Computed values

formula  symmetry  case  measured  functional  remark  result
Hf3Ru6In2Ga  Immm  -  -  r2SCAN+SOC  -  electronic DOS in a window of about ±0.4 eV centered on the Fermi energy 0.885 states/eV per atom; enthalpy of mixing ΔH_mix from the Fm-3m end members HfRu₂In and HfRu₂Ga 7.293 meV atom⁻¹
L10 CoFe  P4/mmm  -  CoFe (ordered CsCl type, Pm-3m): ordered moment 3.05 μB (for Fe, approximate)  r²SCAN  -  electronic DOS in a window of about ±0.4 eV centered on the Fermi energy 0.987 states/eV per atom; spin polarization ratio near the Fermi energy -21.12 %; highest phonon frequency at q = 0 for the cell used in the calculation 288.7 cm-1; largest on-site spin moment 3.028 μB
hexagonal Ir₇Ru  P-6m2  -  -  revTPSS  -  electronic DOS in a window of about ±0.4 eV centered on the Fermi energy 1.165 states/eV per atom
monoclinic Sr₃Ca₃Pt₃Ag₂Au  C2  -  -  DFT-LDA  -  electronic DOS in a window of about ±0.4 eV centered on the Fermi energy 0.412 states/eV per atom
tetragonal MnAu₇  I4/mmm  fixed MnPt₇ cell  -  GGA-PBEsol  -  electronic DOS in a window of about ±0.4 eV centered on the Fermi energy 0.432 states/eV per atom; highest phonon frequency at q = 0 for the cell used in the calculation 222.2 cm-1; largest on-site spin moment 3.975 μB
tetragonal Heusler FeRh₂Sn  -  -  -  DFT-LDA  not the ground state  electronic DOS in a window of about ±0.4 eV centered on the Fermi energy 1.300 states/eV per atom; largest on-site spin moment 2.922 μB
rock-salt InAs  Fm-3m  -  -  LAK  -  electronic DOS in a window of about ±0.4 eV centered on the Fermi energy 0.507 states/eV per atom
tetragonal Y₃PdAg₂  P4/mmm  -  -  HSE  -  electronic DOS in a window of about ±0.4 eV centered on the Fermi energy 0.579 states/eV per atom
orthorhombic Ti₆W₃NiPd₂  Immm  -  -  optPBE-vdW  -  electronic DOS in a window of about ±0.4 eV centered on the Fermi energy 0.649 states/eV per atom
WNb5C6  P-6m2  -  -  r²SCAN  -  electronic DOS in a window of about ±0.4 eV centered on the Fermi energy 0.655 states/eV per atom
MgWRh2  Cmmm  -  -  GGA-PBEsol  -  electronic DOS in a window of about ±0.4 eV centered on the Fermi energy 0.595 states/eV per atom
monoclinic MgOsO₄  P2/c  -  -  HSE  -  electronic DOS in a window of about ±0.4 eV centered on the Fermi energy 0.257 states/eV per atom
monoclinic CaYTeSe  Cm  -  -  r2SCAN+SOC  -  electronic DOS in a window of about ±0.4 eV centered on the Fermi energy 0.398 states/eV per atom
HfTiNbGa  Cmm2  -  -  HSE  -  electronic DOS in a window of about ±0.4 eV centered on the Fermi energy 0.800 states/eV per atom
orthorhombic MgScTiCSn  Pmmm  -  -  BEEF-vdW  -  electronic DOS in a window of about ±0.4 eV centered on the Fermi energy 0.598 states/eV per atom; enthalpy of mixing ΔH_mix from the P4/mmm end members MgSc₂CSn and MgTi₂CSn 17.51 meV atom⁻¹
orthorhombic Ti₆NbV₂Zn₃  Cmmm  -  -  GGA-PBEsol  -  electronic DOS in a window of about ±0.4 eV centered on the Fermi energy 1.324 states/eV per atom; highest phonon frequency at q = 0 for the cell used in the calculation 265.6 cm-1; enthalpy of mixing ΔH_mix from the P4/mmm end members Ti₂VZn and Ti₂NbZn 8.932 meV atom⁻¹
tetragonal Ta₄CoGe  I422  -  -  vdW-DF3-opt2  -  electronic DOS in a window of about ±0.4 eV centered on the Fermi energy 0.837 states/eV per atom
monoclinic Cd₃Al₃Sb₃SO₂  Cm  -  -  r2SCAN-L  -  electronic DOS in a window of about ±0.4 eV centered on the Fermi energy 0.123 states/eV per atom
Mg4Pt3AuGa2  C2  -  -  rev-vdW-DF2  -  electronic DOS in a window of about ±0.4 eV centered on the Fermi energy 0.317 states/eV per atom
NiIrCo2  F222  -  -  HSE  -  electronic DOS in a window of about ±0.4 eV centered on the Fermi energy 0.407 states/eV per atom; spin polarization ratio near the Fermi energy -43.39 %; largest on-site spin moment 2.232 μB
trigonal Ta₃TiV₂C₆  P3m1  -  -  r²SCAN  -  electronic DOS in a window of about ±0.4 eV centered on the Fermi energy 0.389 states/eV per atom
tetragonal YZrAs  I4/mmm  -  -  BEEF-vdW  -  electronic DOS in a window of about ±0.4 eV centered on the Fermi energy 0.855 states/eV per atom
tetragonal KSe₄S₄  I-4  -  -  r2SCAN+D4  -  electronic DOS in a window of about ±0.4 eV centered on the Fermi energy 0.391 states/eV per atom
orthorhombic LaRuGeSi₂  Fmm2  -  -  HISS  -  electronic DOS in a window of about ±0.4 eV centered on the Fermi energy 0.285 states/eV per atom